Simulation summary

Formula & Symmetry & System & Method & Remark & Result \\
\hline
F diffusion along the Σ = 9 (114)[1$\bar{1}$0] symmetric tilt boundary in body-centered cubic W & - & - & RPBE & the same calculation in r2SCAN missed its lab check & activation energy for diffusion along [1$\bar{1}$0] (including any defect formation energy) 0.88 eV; activation energy for diffusion along [22$\bar{1}$] (including any defect formation energy) 3.72 eV; activation energy in the easiest direction minus the bulk value -0.26 eV; Q$_{gb}$ − Q$_{v}$ + E$_{seg}$ (minimum over directions, E$_{seg}$ < 0 for segregation) -3.38 eV \\
cubic boron nitride & - & Ni$_{\mathrm{B}}$, charge -1, spin 1, about Cs symmetry, nucleus: N with 3 B at 1.50 to 1.51 Å and 1 Ni at 1.82 Å, 1.82 Å from the atom with the most spin, mean of 2 alike & HSE06 hybrid DFT & - & isotropic ¹⁴N hfcc 5.80 MHz; dipolar hyperfine coupling T of ¹⁴N (A∥ = A$_{iso}$ + 2T) 3.18 MHz; ¹⁴N nuclear quadrupole coupling constant -1.64 MHz; η$_{Q}$ 0.12; atomic spin population (Voronoi partitioning) 0.097 electrons; atomic s spin population ρ$_{s}$ (PAW sphere) 0.005 electrons \\
θ_O = 0.5 ML on Mo(110), threefold hollow sites, (2×1) & - & band of the bend of SH bonded to three Mo (the lower in wavenumber of 2 such; one mode per cell) at the reacting site after the step H2S → SH* + H* (H2S dissociates at a bond to H), in-plane cell area of 1.1 nm² & r²SCAN+rVV10 & such values missed their lab check in r2SCAN+rVV10; the product may have lower forms & harmonic frequency ω 482 1/cm; harmonic frequency of the deuterated isotopologue (D replacing H) 359 1/cm \\
the reaction RuCl2(CO)3* + H* → RuCl(CO)3* + HCl* on Ru(0001) & - & - & harmonic transition-state theory on r²SCAN+rVV10//rev-vdW-DF2 & the same calculation in rev-vdW-DF2 missed its lab check on barriers; the path's real top is probably higher; only an estimate, as no saddle converged & log10 of the forward rate coefficient in s⁻¹ per surface site at 200 °C, for unit coverages of the reactants -7.4; log10 of the forward rate coefficient in s⁻¹ per surface site at 300 °C, for unit coverages of the reactants -3.8; log10 of the forward rate coefficient in s⁻¹ per surface site at 400 °C, for unit coverages of the reactants -1.3 \\
fluorinated monoclinic HfO2(-111), with 18.3 F per nm² & - & C atom (bonded to 4 C) of intact adsorbed dicobalt hexacarbonyl tert-butylacetylene, coverage 0.76 per nm² & r²SCAN on r²SCAN+rVV10 geometries & the surface is metastable, as it has a lower form; a bond of the surface opens; less sure, as electrons probably drifted into a level that the hole pulls down & C Bader charge (core-hole state, incl. hole charge) -0.99 e; Bader electrons gained by the adsorbate upon core-hole creation (overestimates the charge transfer) 0.04 \\
GaN (gallium nitride) & - & (Fe$_{\mathrm{Ga}}$ + P$_{\mathrm{N}}$) complex, charge +1, spin 2, about C3v symmetry, nucleus: Fe with 3 N at 1.91 Å and 1 P at 2.22 Å, part of the defect and with the most spin & PBEsol on HSE06 geometries & transition-metal guests' couplings missed their lab check; may be spin-contaminated; the orbital term is left out, and may be large & isotropic component of the ⁵⁷Fe A tensor -8.87 MHz; iron-57 axial hyperfine constant (A∥ − A$_{iso}$)/2 -3.65 MHz \\
HF-mediated Si-O bond rupture of Si(C(CH$_{3}$)$_{3}$)(OH)$_{2}$-OSiH$_{3}$ with H$_{3}$O⁺ in aqueous solution, a cluster model of a low-dielectric-constant film or silane monolayer & - & 3 additional explicit water molecules, 1 M preassociated etchant, associative pathway & ωB97M-V/C-PCM//B3LYP-D4 & this method missed its lab check; the change with temperature is unreliable & common logarithm of the transition-state theory (TST) rate per bond per second with 1 molar pre-associated etchant at 80 °C 0.1 \\
reaction Al(CH3CH(CH2)CH3)2(acac)* → Al(CH3CH(CH2)CH3)2* + acac* on Al/Cu-terminated η2-CuAl(001) (axes b < c < a) & - & acac: acetylacetonate & harmonic transition-state theory on RPBE//rev-vdW-DF2 & only an estimate, as no saddle converged & base-10 logarithm of the forward reaction rate constant in s⁻¹ at 200 °C -1.2; base-10 logarithm of the forward reaction rate constant in s⁻¹ at 300 °C 1.5; base-10 logarithm of the forward reaction rate constant in s⁻¹ at 400 °C 3.3; log10 of the reverse reaction rate per site in s⁻¹ at unit coverages and 300 °C 2.4; log10 of the reactive sticking probability at 300 °C -18.2 \\
ordered ZnSe$_{0.25}$S$_{0.75}$ & P$\bar{4}$3m & Ta$_{\mathrm{i}}$, ordered alloy & DD-RSH-CAM & a lower state may be missing; spin-orbit coupling matters here, and is left out; less sure for a partly filled d or f shell; a charge may not be stable; this method missed its lab check & ε(+4/+3) − E$_{v}$ 0.07 eV; E$_{c}$ − ε(+4/+3) 3.63 eV \\
hydroxylated (001) face of monoclinic-phase ZrO$_{2}$ bearing 7.5 bridging OH groups per square nanometer & - & C atom (in C9H17N2Zr; bonded to H, 2 C and Zr; one of 5 alike) of the adsorbed product of the step O-H* + ZrCp(NMe2)3 → O-Zr(C5H5)(NMe2)2* + HNMe2, adsorbate coverage of 0.93 per nm² & r²SCAN ΔSCF on r²SCAN+rVV10 geometries & not checked against measurements; the product may have lower forms & core-level shift of C 1s relative to C bonded to H, 2 C and Zr in gaseous ZrCp(NMe2)3 -0.35 eV; initial-state part of the C 1s shift (relative to C bonded to H, 2 C and Zr in gaseous ZrCp(NMe2)3) 0.57 eV; final-state (screening) part of the C 1s shift (relative to C bonded to H, 2 C and Zr in gaseous ZrCp(NMe2)3) -0.92 eV \\
a-SiO$_{2}$ with 4.1 F/nm² & - & etch step (*O)SiF3 + H(g) → *OH + SiF3(g) (H• breaking the last Si-O back bond, from the O side; once the site has reacted with 2 HF), initial first coordination shell of one Si: F at 1.56, 1.57, 1.57 Å and O at 1.60 Å, in-plane cell area 1.45 nm² & ωB97M-V//r²SCAN+rVV10 & not checked against measurements; one patch of a glass that a learned potential made; one site of one small amorphous model; the surface is metastable, as it has a lower form & binding energy of the reactant on the surface before reaction (negative if bound) 0.02 eV; energy of the separated products relative to the separated reactants 1.10 eV \\
gallium zinc oxide (amorphous, 1 Ga per 2 Zn) & - & Ga atom (bonded to 4 O; 3.39 Å from the defect) at an O vacancy (charge 0; the missing O was bonded to 1 Ga and 3 Zn; nearest metals Ga at 1.4 Å, Zn at 2.0 Å, Zn at 2.4 Å, Zn at 2.5 Å and Ga at 3.4 Å) & r2SCAN meta-GGA & such values missed their lab check; a learned potential made the glass; includes a lasting rearrangement of the glass & C_Q (e²qQ/h) of ⁷¹Ga 8.1 MHz; asymmetry parameter η of the electric field gradient tensor 0.74 \\
dissociation step Mo(NH$_{2}$)Cl$_{5}$(ad) → MoCl$_{5}$(ad) + NH$_{2}$(ad) on β-Mo$_{2}$N(001) with mixed Mo/N termination & - & - & harmonic transition-state theory on optB88-vdW//rev-vdW-DF2 & the same calculation in rev-vdW-DF2 missed its lab check on barriers; the path may rise further; only an estimate, as no saddle converged; further bonds break past the saddle & base-10 logarithm of the forward reaction rate constant in s⁻¹ at 200 °C 8.5; base-10 logarithm of the forward reaction rate constant in s⁻¹ at 300 °C 9.3; base-10 logarithm of the forward reaction rate constant in s⁻¹ at 400 °C 9.8; log10 of the reverse reaction rate per site in s⁻¹ at unit coverages and 300 °C -9.7 \\
Al(C$_{2}$H$_{5}$)Cl$_{2}$ adsorbed on Al-terminated D023-ZrAl$_{3}$(110) & - & - & optB88-vdW//rev-vdW-DF2 & the same calculation in rev-vdW-DF2 missed its lab check on binding energies & G$_{ads}$ (harmonic), 10 Pa, 200 °C -0.64 eV; G$_{ads}$ (harmonic), 10 Pa, 300 °C -0.37 eV; G$_{ads}$ (harmonic), 10 Pa, 400 °C -0.10 eV \\
O vacancy plus added NH near the interface between amorphous SiO$_{2}$ and the amorphous InGaZnO$_{4}$ beneath it & - & 0.3 Å deep in a-SiO$_{2}$, measured from interface 1 & HSE06 hybrid DFT & one site in one model; the passivant doesn't stay bonded at the defect; not checked against measurements & NH binding energy (positive = bound) vs. the free radical, charge state +1 before and after 5.24 eV \\
Si (silicon) & - & (Zn$_{\mathrm{Si}}$ + Co$_{\mathrm{i}}$) complex, charge -1, spin 1, about C3v symmetry, nucleus: Zn with 4 Si at 2.30 to 2.43 Å and 1 Co at 2.40 Å, part of the defect, 2.4 Å from the atom with the most spin & DD-PBE0 on HSE06 geometries & the isotropic part lacks core polarization & a$_{iso}$(⁶⁷Zn) -4.37 MHz; ⁶⁷Zn anisotropic hyperfine constant b (A∥ = a + 2b) -1.80 MHz \\
interstitially dissolved silicon just under the stepped (211) face of rhodium & - & Si areal density 1.4 nm⁻², energetically preferred site between 2.15 and 4.3 Å deep & rev-vdW-DF2 & metastable, as a structure with a displaced host atom lies over 1 eV lower & perpendicular height of silicon measured from the outermost atoms of the clean surface -4.42 Å; closest silicon–rhodium contact distance 2.19 Å; Bader charge on Si 1.78 e \\
hydroxylated (111) surface of bixbyite-type In$_{2}$O$_{3}$, bearing 3.4 bridging OH groups per square nanometre & - & reaction O-H* + Ta(NMe2)5 → O-Ta(NMe2)4* + HNMe2 (first ligand exchange), A = 1.78 nm² per surface cell & HSE06-D3(BJ)//r²SCAN+rVV10 & r2SCAN+rVV10 missed its lab check on barriers; a barrierless path may exist; charge probably enters the slab's conduction band, so it's sensitive to the k-mesh and method & reverse activation barrier measured from the adsorbed final state 0.88 eV \\
transition state of the gas-phase abstraction Sc(Me-amd)Cp2 + H → Sc(CH3NC(CH3)NCH2)Cp2 + H2 & - & doublet path; Me-amd: N,N'-dimethylacetamidinate & ωB97X-D3(BJ) & - & distance between the C and H atoms of the bond being broken 1.24 Å; Mayer bond order (MBO) of the C–H bond being broken 0.65; d(H–H) of the forming bond 1.11 Å; Mayer BO (H-H, forming) 0.30 \\
dissociation of adsorbed Al(CH$_{3}$)$_{2}$Cl into adsorbed Al(CH$_{3}$)$_{2}$ and Cl on Al/Co-terminated CoAl(110) with 14.3 preadsorbed Al atoms per nm² & - & in-plane cell area 0.91 nm² & RPBE//rev-vdW-DF2 & this method puts whole depositions too far uphill; it may split as it lands; an adsorbed state may be short-lived & Δ$_{r}$E for separately adsorbed species 0.04 eV \\
InAs (indium arsenide) & F$\bar{4}$3m & under uniaxial compression along [111], all other stress components relaxed & r2SCAN meta-GGA & past the first instability in r2SCAN & compressive Cauchy stress at a compressive strain of 20% 14.3 GPa; compressive Cauchy stress at a compressive strain of 22% 14.6 GPa; compressive Cauchy stress at a compressive strain of 24% 14.5 GPa; compressive Cauchy stress at a compressive strain of 26% 11.8 GPa \\
β-Si3N4(0001) with 6.0 NH2 and 6.0 NH per nm² & - & etch step (*N)2(*NH)SiCl + H2O(g) → (*N)2(*NH)Si(OH) + HCl(g) (H2O replacing Cl), 1.50 nm² cell & r²SCAN+rVV10 & the saddle may be that of another motion & change in surface-normal dipole per cell at the TS vs. the pre-reaction surface (outward positive) -0.56 e Å \\
4H-silicon carbide & P6$_{3}$mc & (As$_{\mathrm{Si}}$ + P$_{\mathrm{C}}$) complex, on the hexagonal site of C and the quasi-cubic site of Si, magnetic moment 0 μB at charge +2 and 1 μB at charge +1, metastable configuration at charge +2 & DD-r²SCAN & the same atoms are lower as another defect; one charge is never the lowest (negative U); the pair isn't bound at some charges; such values missed their lab check & ΔE$_{rel}$ at q = +2, initial geometry q = +1 0.80 eV; HR factor, q = +2, starting at the q = +1 geometry 21; effective phonon energy ħΩ in charge state +2, along the +2/+1 configuration coordinate 35 meV; effective phonon energy ħΩ in charge state +1, along the +2/+1 configuration coordinate 31 meV; spectral width of the emission at T = 0 K (h⁺ capture, initial q = +1) 0.44 eV \\
bare Pt(111) & - & C atom (in C9H15Pt; bonded to 3 H and Pt; 5.7 Å above the adsorbate-free surface's top heavy atom) of the adsorbed product of the step Pt(MeCp)Me3 → C9H15Pt* + H* (Pt(MeCp)Me3 dissociates at a C-H bond of the ring's methyl), coverage 0.94 per nm² & RPBE ΔSCF on r²SCAN+rVV10 geometries & not checked against measurements; the program warned about the relaxation's electronic state; the product may have lower forms; a charge-transfer final state, so the main line may lie higher & C 1s binding energy plus the adsorbate-free surface's work function, minus the 1s binding energy of C bonded to 3 H and Pt in gas-phase Pt(MeCp)Me3 0.14 eV \\